Task: estimate the GGA-PBE result for rhombohedral In5AlN6 (R3) (-1.2% (0001) biaxial strain).
Answer: lattice constant a 5.992 Å, lattice constant c 17.11 Å, density 6.413 g/cm³, mean distance to the nearest neighbour 2.051 Å, shortest distance from N to its first shell of neighbours 1.925 Å and longest distance from N to its first shell of neighbours 2.170 Å

Task: estimate the GGA-PBEsol result for orthorhombic AlNbO4 (Pnc2).
Answer: lattice constant a 4.825 Å, lattice constant b 4.603 Å, lattice constant c 5.449 Å, density 5.046 g/cm³, mean distance to the nearest neighbour 1.886 Å and shortest distance from Al to its first shell of neighbours 1.847 Å

Task: estimate the rev-vdW-DF2 result for rhombohedral GeSi3C6 (R3m) (at 1 GPa).
Answer: lattice constant a 2.810 Å, lattice constant c 44.19 Å, density 3.773 g/cm³, mean distance to the nearest neighbour 1.742 Å, shortest distance from Si to its first shell of neighbours 1.816 Å and longest distance from Si to its first shell of neighbours 2.381 Å

Task: estimate the GGA-PBE result for tetragonal K2HgTiTe4 (I-42m) (-1.5% (001) biaxial strain).
Answer: lattice constant a 8.725 Å, lattice constant c 7.120 Å, density 5.129 g/cm³, mean distance to the nearest neighbour 2.916 Å, shortest distance from K to its first shell of neighbours 3.560 Å and longest distance from K to its first shell of neighbours 3.781 Å

Q: What does GGA-PBE give for orthorhombic CuGe3Te4 (Cmmm) (at 4 GPa)?
A: The lattice constant a is 8.081 Å, the lattice constant b is 11.49 Å, the lattice constant c is 4.064 Å, the density is 6.970 g/cm³, the mean distance to the nearest neighbour is 2.829 Å and the shortest distance from Cu to its first shell of neighbours is 2.788 Å.

Q: What does GGA-PBE give for hexagonal WMoCo3Ru3 (P-6m2) (at 5 GPa)?
A: The lattice constant a is 5.315 Å, the lattice constant c is 4.195 Å, the density is 12.29 g/cm³, the mean distance to the nearest neighbour is 2.585 Å, the shortest distance from Mo to its first shell of neighbours is 2.587 Å and the longest distance from Mo to its first shell of neighbours is 2.658 Å.

Task: estimate the GGA-PBE result for monoclinic Cu2H2OS (Pm) (+0.8% (001) biaxial strain).
Answer: lattice constant a 4.328 Å, lattice constant b 3.790 Å, lattice constant c 4.355 Å, density 4.119 g/cm³, mean distance to the nearest neighbour 1.488 Å and shortest distance from Cu to its first shell of neighbours 2.007 Å

Q: What does GGA-PBE give for orthorhombic Ca2Zn3O5 (Immm) (at 4 GPa)?
A: The lattice constant a is 3.149 Å, the lattice constant b is 4.182 Å, the lattice constant c is 18.14 Å, the density is 4.953 g/cm³, the mean distance to the nearest neighbour is 2.079 Å and the shortest distance from O to its first shell of neighbours is 1.915 Å.

Task: estimate the PBE+D3(BJ) result for hexagonal In2SbBr (P-6m2).
Answer: lattice constant a 4.556 Å, lattice constant c 18.16 Å, density 4.386 g/cm³, mean distance to the nearest neighbour 2.929 Å, shortest distance from Br to its first shell of neighbours 3.057 Å and longest distance from Br to its first shell of neighbours 3.057 Å

Q: What does r2SCAN meta-GGA give for orthorhombic InNa3Se2 (Pmmm) (at 0.5 GPa)?
A: The lattice constant a is 4.082 Å, the lattice constant c is 8.348 Å and the longest distance from Se to its first shell of neighbours is 2.966 Å.

Q: What does r2SCAN meta-GGA give for Ba2ZrPbO6 (Fm-3m) (-1.5% biaxial strain in the (111) plane)?
A: The lattice constant a is 8.438 Å, the density is 7.400 g/cm³, the mean distance to the nearest neighbour is 2.257 Å, the shortest distance from Ba to its first shell of neighbours is 2.957 Å, the longest distance from Ba to its first shell of neighbours is 3.016 Å and the strain normal to the (111) plane is 1.179 %.

Task: estimate the GGA-PBEsol result for rhombohedral NaLiNb2O6 (R3).
Answer: lattice constant a 5.341 Å, lattice constant c 13.81 Å, density 4.550 g/cm³, mean distance to the nearest neighbour 1.957 Å, shortest distance from Nb to its first shell of neighbours 1.884 Å and longest distance from Nb to its first shell of neighbours 2.113 Å

Q: What does GGA-PBEsol give for monoclinic In5N2As3 (C2) (-1% (001) biaxial strain)?
A: The lattice constant a is 12.25 Å, the lattice constant b is 5.589 Å, the lattice constant c is 8.776 Å, the density is 6.256 g/cm³, the mean distance to the nearest neighbour is 2.310 Å and the shortest distance from As to its first shell of neighbours is 2.600 Å.

Q: What does GGA-PBEsol give for cubic Na2Cd3Te4 (P-43m) (at 1.5 GPa)?
A: The lattice constant a is 6.606 Å, the density is 5.147 g/cm³, the mean distance to the nearest neighbour is 2.860 Å, the shortest distance from Na to its first shell of neighbours is 2.860 Å, the longest distance from Na to its first shell of neighbours is 2.861 Å and the change in volume is -4.473 %.

Q: What does GGA-PBEsol give for monoclinic MgZnO2 (Cm) (-1.5% (001) biaxial strain)?
A: The lattice constant a is 11.54 Å, the lattice constant b is 3.221 Å, the lattice constant c is 5.669 Å, the density is 4.324 g/cm³, the mean distance to the nearest neighbour is 1.959 Å and the shortest distance from O to its first shell of neighbours is 1.953 Å.

Q: What does GGA-PBEsol give for TiNb3Al2C2 (P3m1) (+2.4% biaxial strain in the (0001) plane)?
A: The lattice constant a is 3.143 Å, the lattice constant c is 13.60 Å, the density is 5.776 g/cm³, the mean distance to the nearest neighbour is 2.337 Å, the shortest distance from Nb to its first shell of neighbours is 2.174 Å and the longest distance from Nb to its first shell of neighbours is 2.194 Å.